r²SCAN+rVV10 predicts that the etch step Br2(g) → Br (near the surface, with no covalent bond to it) + Br (on its neighbour Si), with none of the surface's bonds parted, where Br isn't free, but shares its unpaired electron with Br, 2.9 Å away (the first reaction of Br2 near the Si-Si back bond of (*Si)2(*SiBr)SiBr) on dimer-reconstructed Si(100)-(2×1) surface with each dimer atom capped by one Br (simulation cell with a 1.18 nm² cross-section parallel to the surface) has a ZPE contribution to the adsorption energy of the unreacted adsorbed state of 0.01 eV. ωB97M-V//ωB97X-D3(BJ) predicts that the gas-phase silylation reaction AlH(CH3)2 + Si2Cl6 → AlH(SiCl3)(CH3) + SiCl3CH3 (remark: not checked against measurements) has an activation enthalpy at 298 K relative to the separated reactants on the singlet surface of 85.9 kJ/mol. r²SCAN+rVV10 predicts that the reaction [C2H3O2]* + Ru(acac)3 → acac* + [C2H3O2]Ru(acac)2 (Ru(acac)3 = tris(acetylacetonato)ruthenium) at a full inhibitor layer of acetic acid (bound by AcOH + OH* → C2H3O2* + H2O; 0.7 per nm²) on methylated amorphous SiO2 with 2.8 Si-CH3/nm² and 1.4 OH/nm² (model of SiOCH) (cell footprint 1.45 nm²) (remark: not checked against measurements; a higher saddle may lie on the way; an unconfirmed saddle; one patch of a glass that a learned potential made; the slab may have a lower form) has a ΔE‡ relative to the separated reactants of 1.36 eV. r²SCAN+rVV10//rev-vdW-DF2 gives CH2CO(ads) → CH2(ads) + CO(ads) on Rh(111) (remark: not checked against measurements; the slab's lower magnetic state isn't used) a reaction energy with each species adsorbed separately of -0.82 eV. HSE06 on r²SCAN geometries gives a Zn atom (neighbours O at 1.93, 1.95, 2.00 and 2.09 Å; nearest metal Zn at 2.91 Å; 2.7 Å from the defect) at interstitial H (charge 0; as H on metal; nearest metals Zn at 1.6 Å, Zn at 1.7 Å, Ga at 2.6 Å, Zn at 2.7 Å and Zn at 2.9 Å) in amorphous Ga-Zn mixed oxide with a molar Ga-to-Zn ratio of 1:2 (remark: a learned potential made the glass; the structure isn't a minimum in HSE06; the isotropic part lacks core polarization; this form is never the stable one in HSE06) an a_iso(⁶⁷Zn) of -14.0 MHz, a smallest-magnitude ⁶⁷Zn A-tensor principal component of -13.3 MHz, a ⁶⁷Zn hyperfine coupling Ayy (intermediate-magnitude principal value) of -13.5 MHz and a largest-magnitude principal component of the zinc-67 hyperfine interaction of -15.3 MHz. r²SCAN on r²SCAN+rVV10 geometries gives one NO molecule in OSG (SiCOH) with one methyl group per three Si atoms (modeled as Si30C10O55H30) (at the bottleneck of one simulation cell, centered 1.66 Å from the nearest atom of the unperturbed glass, shortest guest–host contact N···H 2.18 Å) (remark: not checked against measurements; the glass is a bond-switching model; the search can miss sites where the gas takes an electron or reacts; the barrier is only a lower bound for its path; the top is approximate, as no saddle converged) a gas permeation barrier, taken as the maximum insertion energy along the easiest path through the glass with respect to the free gas of 0.48 eV and a migration energy Em (deepest site to the peak of the lowest-barrier path across the glass) of 0.59 eV. B2GP-PLYP-D3(BJ)//ωB97X-D3(BJ) gives gaseous WOBr2 (name: dibromooxotungsten) (remark: the singlet is spin-contaminated, so the true gap may differ much; a ground state's spin is unsure) a singlet energy relative to the triplet (without ZPE) of 0.09 eV. r²SCAN+rVV10 gives Ruddlesden-Popper Sr3Ti2O7 with 4 Sr replaced by Ba per 2 formula units (lowest arrangement found, stress-free, space group Fmm2) (remark: not checked against measurements) a mean Ba–X distance (X = bonded atom) of 2.783 angstrom, a min. Ba bond length of 2.758 angstrom, an effective coordination number (ECN) of barium of 9, a maximum displacement of barium atoms from their ideal sites of 0.04 angstrom, a mean Sr–X distance (X = bonded atom) of 2.765 angstrom and a min. Sr bond length of 2.719 angstrom. ωB97M-V/C-PCM//B3LYP-D4 gives the reaction of the OH⁻ ion with Ge(SiH3)2(OH)-H (a cluster model of SiGe) in water that breaks the Ge-H bond (3 added explicit waters, c(etchant) = 1 mol/L, along the associative path) (remark: this method missed its lab check) a complexation free energy at 25 °C (reactant complex minus separated reactants) of 8.3 kJ/mol, an activation free energy ΔG‡ from the isolated reactants to TS1 at 25 °C (H transfer with formation of the Ge-O bond) of 28.8 kJ/mol, a ΔG for forming the first intermediate, an adduct, from the separate reactants at 25 °C of 23.9 kJ/mol, a ΔG(IM2) relative to isolated reactants (bond cleaved, new group on central atom, T = 25 °C) of 80.1 kJ/mol, a free energy of the H-transfer transition state TS3 relative to the isolated reactants at 25 °C of 82.9 kJ/mol and a product-complex free energy at 25 °C, referenced to the free reactants of 2.9 kJ/mol. transition-state theory on ωB97M-V//r²SCAN+rVV10 gives the reaction phenol → OPh* + H* (by O-H scission) on a-Al2O3 (7.2 OH/nm²) (1.11 nm² supercell, gas pressure 10 Pa) (remark: r2SCAN+rVV10 missed its lab check on sticking probabilities; a lower path may exist; includes a surface proton's move; one patch of a glass that a learned potential made; the slab has a lower form; with estimated vibrations) a log10 k_fwd (k_fwd in s⁻¹, adsorbed reactant) at 250 °C of 5.1. rev-vdW-DF2 predicts that NH2(ads) → NH(ads) + H(ads) on the Mo(111) surface has a nitrogen-hydrogen distance in the activated complex (bond being broken) of 1.50 angstrom, a ν_imag of the transition state (magnitude, slab frozen) of 1384 cm⁻¹, a transition-state net Bader charge of the adsorbate of -0.94 e and a ZPE difference between transition state and initial state of -0.22 eV. r2SCAN gives Be1 Pd2 [I4/mmm, No. 139] (r²SCAN geometry) an average Fermi velocity of 9.48 ×10⁵ m/s. PBEsol ΔSCF on r²SCAN+rVV10 geometries predicts that a surface O atom (bonded to Zn, and to Si of the adsorbate; 0.1 Å above the adsorbate-free surface's top heavy atom) beside the adsorbed product of the step O-H* + SiMe3(NMe2) → O-SiMe3* + HNMe2 on hydroxyl-terminated wurtzite ZnO(0001) with bridging OH at a surface density of 5.6 nm⁻² (coverage = 0.92/nm2) (remark: its lab check passed, but had no case like this; the slab has an unscreened polarization field; the slab's own field lowers the top's lines by roughly 0.2 eV against the substrate's; the product may have lower forms) has an O 1s core ionization energy (relative to the vacuum level of the surface with no adsorbate, calibrated using one experimental peak) of 533.80 eV and an O 1s relative binding energy (substrate line set to zero) of 0.28 eV. r²SCAN-D4/SMD//B3LYP-D4 with 12 explicit outer waters predicts that the deprotonation of [Ga(HO2)(H2O)5]²⁺ in water to give [Ga(HO2)(OH)(H2O)4]⁺ and H⁺ (ligand, in any protonation state: peroxide) (remark: the same calculation in ωB97M-V/SMD missed its lab check; the method's mean absolute error on like measurements is 2.6 log units) has an acid ionization constant (pK_a) at 25 °C of 4.4. RPBE//r²SCAN+rVV10 gives the reaction O-H* + Sn(NMe2)4 → O-Sn(NMe2)3* + HNMe2 (first ligand exchange) on hydroxylated rutile SnO2(110), with 4.7 terminal OH and 4.7 bridging OH per nm² (1.29 nm² cell) (remark: not checked against measurements; charge probably enters the slab's conduction band, so it's sensitive to the k-mesh and method; sensitive to the slab's thickness) an energy of the separated products relative to the separated reactants, at the best site found of 0.36 eV. ωB97M-V//ωB97X-D3(BJ) gives gaseous CuCl(PH3) (name: chloro(phosphine)copper) (remark: not checked against measurements) an ionisation energy (vertical) of 9.36 eV, an adiabatic electron affinity EA_ad of 0.07 eV and a negative-ion vertical detachment energy of 0.57 eV. HSE06 predicts that a silicon atom occupying a cerium lattice site (Si_Ce) in ceria (CeO2) has a most positive stable charge of 4 e and a lowest stable defect charge state of 0.00 e. rev-vdW-DF2 gives CF3C(O)CC(CF)O(ads) → CF2C(O)CC(CF)O(ads) + F(ads) on the Cu(111) surface (remark: not checked against measurements) a reaction energy with each species adsorbed separately of 0.55 eV. HSE06 ΔSCF on r²SCAN+rVV10 geometries gives an O atom (bonded to V) of gaseous trichlorooxovanadium (VOCl3) (in the isolated-molecule limit) (remark: its lab check passed, but lacked some of these elements) an O 1s CEBE (vs. vacuum, calibrated to one measured line) of 538.59 eV and an O 1s binding energy shift relative to O bonded to 2 H in gas-phase H2O of -1.31 eV. PBEsol predicts that carbon atoms randomly occupying nitrogen lattice sites in Hf1 N1 [Fm-3m, No. 225] (6% of N sites, equivalent to 2.9 per 100 total lattice sites) has an atomic RMSD from ideal lattice sites of 0.01 angstrom and a largest principal strain against the perfect crystal at equal volume (in any cell, uncertain by up to 2 points) of 0.3 %. HSE06 predicts that F on O's site next to W on Hf's site in HfZrO4 [Pc] (an ordered alloy, in its lowest form at each charge) (remark: the supercell may bias an open shell's anisotropy; not checked against measurements) has a strain derivative of the formation energy in charge state 0 under tensile biaxial strain in the (001) plane of -37 meV/% and a strain coefficient of the formation energy for uniaxial stress along [100], tension positive, charge state q = 0 of -26 meV/%. r²SCAN on r²SCAN+rVV10 geometries predicts that the reaction P-O + HCl → P-Cl + H-O of one molecule with one P-O bond in P-doped silica glass (PSG, atomic P/Si = 1/8, Si32P4O74 supercell) (one scissile bond of 1.6 Å selected for a low-lying transition state, with 4 O around the target P and 2 P around the leaving O, whose other bond is at 133° to it) (remark: the same calculation in r2SCAN+rVV10 missed its lab check on reaction energies; the glass is a bond-switching model) has a ΔE_rxn (vs. free molecule + empty glass, negative = favourable) of 1.08 eV. RPBE//rev-vdW-DF2 gives atomic B adsorbed on Ir(111) (remark: the same calculation in rev-vdW-DF2 missed its lab check) a ΔEf [BH3(g)/H2(g) reference] of -1.16 eV. r²SCAN+rVV10 predicts that a Si dangling bond back-bonded to three O atoms near the interface of SiO2 on Si0.75Ge0.25(001) strained to Si (3.6 Å into the amorphous SiO2 from interface 2, total charge 0, reaction: Si• + H2 → Si-H + H) (remark: one path at one site in one model; the products have a lower arrangement; the same calculation in HSE06 missed its lab check) has a final-state energy on the reaction path, measured from the unreacted neutral dangling bond and isolated H2 of 0.29 eV.